Calculations on interstitial H (charge 0; as H on metal; nearest metals In at 2.1 Å, In at 2.7 Å, In at 2.8 Å, Zn at 3.0 Å and In at 3.4 Å) in InGaZnO4 (amorphous, low density, 5.53 g/cm³) with LAK on r2SCAN geometries (remark: not checked against measurements; a learned potential made the glass; this form is never the stable one in HSE06) yield an RMS field spread σ_B of the whole In, Ga and H EPR hyperfine pattern about its center of gravity of 33.7 mT, an RMS field spread σ_B of the whole In, Ga and H EPR hyperfine pattern about its center of gravity (largest single-nucleus contribution excluded) of 22.1 mT and a participation ratio P of the spin distribution (~170-atom cell, whole cell = 1) of 0.018.